Computed values

## monoclinic Al3O4(OH) in Cc, (11-1) surface
r²SCAN results
specific surface energy: 1.77 J m-2

## triclinic ordered Ba0.25Sr0.75BeF4(011) surface in P1
r²SCAN results
specific surface energy: 0.40 J m-2

## rhombohedral PbZn16Hf15O48(10-11) surface in R3
r²SCAN results
remark: may be polar
specific surface energy: 1.68 J m-2

## hexagonal Ni3Ga2Ge(10-10) surface in P6/mmm, non-spin-polarized
r²SCAN results
specific surface energy: 1.48 J m-2

## rhombohedral ordered Sn0.75Ge0.25Te(10-11) surface in R3m
r2SCAN+rVV10 results
specific surface energy: 0.34 J m-2

## TaIrGe in Pnma, (112) surface
r²SCAN results
specific surface energy: 1.78 J m-2

## monoclinic MnGa6(001) surface in P2_1/m
r²SCAN results
specific surface energy: 0.70 J m-2

## rhombohedral MgNi3Cu2(11-26) surface in R3m
r²SCAN results
specific surface energy: 1.83 J m-2